monoclinic Sb2AsTe (C2/m), strained +1.5% in shear between [010] and [100]
functional: DFT (LDA)
average DOS within approximately ±0.4 eV of the Fermi level: 0.578 states/eV per atom

monoclinic ordered TiMoSe1.5Te2.5 (Cm), 8 GPa
functional: r2SCAN+rVV10
average DOS within approximately ±0.4 eV of the Fermi level: 0.619 states/eV per atom

monoclinic Zr4Co3NiSi4 (Pm), strained +0.75% in shear between [010] and [001]
functional: DFT-PBEsol
average DOS within approximately ±0.4 eV of the Fermi level: 0.705 states/eV per atom
E_strained − E_unstrained: 0.319 meV atom⁻¹
σ_shear: 0.939 GPa

tetragonal MnFeCo6Ga4 (I4/mmm)
functional: DFT (r2SCAN)
remark: doubtful
average DOS within approximately ±0.4 eV of the Fermi level: 0.370 states/eV per atom
spin polarisation in the vicinity of the Fermi level: 11.97 %
maximum site-projected spin moment: 3.286 μB